Calculated properties

Ag3Mg2S6Sn (C2/m) by r2SCAN -> zz component of the Mg electric-field-gradient tensor in its principal axis system 0.65 ×10²¹ V/m², (Vxx − Vyy)/Vzz at the Mg site 0.31, magnitude of the Mg quadrupole coupling constant 3.11 MHz, highest ν_NQR(Mg) 0.916 MHz, zz component of the Sn electric-field-gradient tensor in its principal axis system 0.01 ×10²¹ V/m²
CaMg14VO16 (P4/mmm) by r2SCAN+U -> maximum spin moment within an atomic sphere 2.22 μ_B
vanadium hemicarbide (P-3m1) by r2SCAN -> shear modulus of elasticity 102 GPa, elastic modulus 267 GPa, Poisson's ratio σ 0.31, ρ_calc 5.86 g/cm^3, B 237 GPa, universal anisotropy factor AU 2.9; vs observed: density = 5.75 g/cm³ (Mo2C type, x-ray)
Cs3PaS8 (I-42m) by r2SCAN+rVV10 -> energy offset between the first and second valence bands 0.22 eV
Al3Ni4Si (P4/mmm) by r2SCAN -> mean Bader basin volume V_Bader of Ni 15.9 Å³, mean Bader basin volume V_Bader of Al 5.8 Å³, mean Bader basin volume V_Bader of Si 11.2 Å³
MnPdPtGa (I-4m2) by r2SCAN -> magnitude of the Pd quadrupole coupling constant 45.7 MHz, highest ν_NQR(Pd) 13.5 MHz, zz component of the Ga electric-field-gradient tensor in its principal axis system 0.30 ×10²¹ V/m², (Vxx − Vyy)/Vzz at the Ga site 0.00, magnitude of the Ga quadrupole coupling constant 1.22 MHz, highest ν_NQR(Ga) 0.610 MHz
LaMg2TaN4 (Pmn21) by GW (G0W0 from r2SCAN) -> QP renormalization factor Z_VBM 0.76, spectral weight of the quasiparticle peak at the CBM 0.81
B6Ba2O12Sr (R-3c) by r2SCAN -> energy offset between the first and second valence bands 0.00 eV
Br5ClNbRb2 (I4mm) by r2SCAN+rVV10 -> effective mass of electrons 1.70 mₑ
Ba2C2Ni (P-3m1) by r2SCAN -> PDOS(EF) of barium 5d orbitals per eV per atom of Ba 0.61, PDOS(EF) of nickel 3d orbitals per eV per atom of Ni 0.26, PDOS(EF) of carbon 2p orbitals per eV per atom of C 0.23
Mg3Zn5Ga6 (Pmmn) by r2SCAN -> Drude plasma energy ħΩ_p 5.65 eV, root-mean-square Fermi velocity 8.99 ×10⁵ m/s, electrical resistivity times electron MFP 15.0 ×10⁻¹⁶ Ω m², minimum plasma frequency 4.95 eV, maximum plasma energy ħω_p 6.76 eV, product of bulk resistivity and mean free path (ρ0λ) along the optimal axis 11.2 ×10⁻¹⁶ Ω m²
InPt2Sn2 (P63/mmc) by r2SCAN -> interband part of Im ε(ω) at a photon energy of 3 eV 17, interband part of Im ε(ω) at a photon energy of 5 eV 6.9